Calculated properties

When an Y-for-Ti substitution neighboring interstitial H in anatase TiO2 (space group I4_1/amd) (charge +1, spin 1/2, about Cs symmetry, nucleus: Y with 6 O at 2.14 to 2.34 Å, part of the defect, 2.34 Å from the atom with the most spin) is calculated with HSE06 (remark: a lower, rearranged state exists), the spin-up minus spin-down electron count in the atom's Voronoi cell is -0.002 electrons, the N_s↑ − N_s↓ in the atom's PAW sphere is -0.001 electrons, the atomic p spin population ρ_p (PAW sphere) is -0.002 electrons and the d contribution to the site's PAW-sphere spin magnetisation is -0.003 electrons. When HCHO* → CH2* + O* on Cp-precovered Rh(111) (1.9 Cp/nm²) (simulation cell of 1.57 nm² in the surface plane) is calculated with harmonic transition-state theory on RPBE//rev-vdW-DF2 (remark: any barrier to entering the layer is left out), the log10 of the reactive sticking probability at 300 °C, assuming no blocking by the layer is -11.6. We ran PBEsol on the antipolar Pbca phase of Hf0.75Zr0.25O2 with Ba substituted on 6.25% of the cation sites and 3.12% of the O sites vacant for charge compensation (σ = 0, single SQS configuration, Hf23Zr7Ba2O62) (remark: not checked against measurements) and found that its shortest cell edge in the pseudocubic setting is 4.998 Å, its intermediate edge length of the pseudocubic cell is 5.113 Å and its largest pseudocubic lattice parameter is 5.271 Å. When an In atom (with a share of the trapped electrons; neighbours O at 2.19, 2.19, 2.25 and 2.29 Å; nearest metal In at 2.85 Å; 1.97 Å from the defect) at an O vacancy holding one H (charge -1; as H on metal; the missing O was bonded to 2 In and 2 Zn; nearest metals In at 2.0 Å, Zn at 2.0 Å, In at 2.1 Å, Zn at 2.3 Å and Ga at 3.4 Å) in amorphous indium gallium zinc oxide with an atomic ratio of In:Ga:Zn = 2:1:2 is calculated with r²SCAN (remark: such values missed their lab check, which had only other elements; a learned potential made the glass; it may ionize in a larger cell; metals trap two of the electrons, and in HSE06 such forms are almost never as stable as charge +1), the quadrupole coupling constant C_Q of ¹¹⁵In is 219 MHz and the quadrupolar asymmetry is 0.73. We ran HSE06 on r²SCAN geometries on Cl-doped rutile GeO2 (P42/mnm) with 3.12% of the O sites substituted (2.2×10²¹ cm⁻³) (without spin-orbit coupling, periodic arrangement of neutral dopant atoms, undoped bulk r2SCAN cell dimensions) (remark: this method missed its lab check) and found that its height of the Fermi level above the valence band top is 5.062 eV, its absorption-edge blueshift is 1.645 eV, its electron optical mass is 0.554 mₑ and its unscreened plasma energy ħω_p is 2.36 eV. When the removal of one surface atom as AsCl3(g) on GaAs(110) slab, initially bare, with Cl surface coverage of 3.0 atoms per square nanometre (lateral cell area of 1.35 nm²) is calculated with rev-vdW-DF2//r²SCAN+rVV10 (remark: not checked against measurements; a rebuilt layer, which a real surface needn't reach; an upper bound), the removal energy at the easiest site found, with any ligands taken from the surface is 4.05 eV. We ran rev-vdW-DF2 on the reaction N2H4* + Cl* → NH2NH* + HCl* on Mo(321) precovered with 7.2 Cl per nm² (simulation cell of 1.11 nm² in the surface plane) (remark: this method missed its lab check on clean surfaces' barriers; the barrier may be too high, as the path starts above the reactants' lowest state) and found that its E_act vs. separately adsorbed reactants is 1.75 eV and its reverse activation energy relative to the separately adsorbed products is 0.25 eV. We ran r²SCAN+rVV10 on the band of the O-H stretch of OH bonded to Zr (the highest in wavenumber of 3 such; one mode per cell) at the reacting site before the step Zr-O-H* + Hf(NMe2)4 → Zr-O-Hf(NMe2)3* + HNMe2 (earlier: ZrCl4 binds at O-H and loses Cl as HCl, then H2O replaces the grafted group's Cl with OH, releasing HCl (three times)) on low-cristobalite SiO2(101) (single-silanol coverage: 4.9 nm⁻²) (lateral cell size 1.6 nm²) and found that its d_avg of the bonds involved in the stretching mode is 0.955 Å and its Cartesian IFC between the bonded atoms in the bond direction is 52.9 eV/Å².